{"compound": "Al3SrSi", "space_group": "I4mm", "system": "substitutional Sb impurity at the Si site (Sb_Si), on 1 of 5 sublattice sites", "method": "r2SCAN meta-GGA", "lattice constant a [Å]": 4.519, "lattice constant c [Å]": 10.73, "mean distance from the doped site to its 5 nearest neighbours [Å]": 2.850, "change in volume per atom [%]": 3.419}